Calculated properties

Calculations on GdAgTi2O6 (space group #26) with r²SCAN yield an atomic volume of 11.4 Å³ per atom.

Calculations on Ba2SiSb4 (space group I-42d) with r²SCAN yield an atomic volume of 36.5 Å³ per atom.

Calculations on Sr8As5Br (space group #82) with r2SCAN+rVV10 yield an atomic volume of 30.2 Å³ per atom.

Calculations on Ca2LaBiTe2 (space group #164) with rev-vdW-DF2 yield an atomic volume of 33.5 Å³ per atom.

Calculations on Tl4RaSe7 (space group Pmn21) with r²SCAN yield an atomic volume of 31.9 Å³ per atom.

Calculations on Sc4C3 (space group I-43d) with r²SCAN yield an atomic volume of 13.3 Å³ per atom.

Calculations on Sn4Sb3 (space group #166) with rev-vdW-DF2 yield an atomic volume of 29.8 Å³ per atom.

With r²SCAN, we obtain for CuTa3O8 (space group #15) an atomic volume of 13.6 Å³ per atom.

With r²SCAN, we obtain for Cs4Pt3S5 (space group #148) an atomic volume of 31.0 Å³ per atom.

Calculations on Li2Zn4W4SiO16F6 (space group #12) with r2SCANh yield an atomic volume of 10.9 Å³ per atom.

Calculations on Sn4GeSbI (space group Fdd2) with r2SCANh yield an atomic volume of 32.8 Å³ per atom.

With r²SCAN, we obtain for Sr2MgH4F2 (space group #139) an atomic volume of 14.1 Å³ per atom.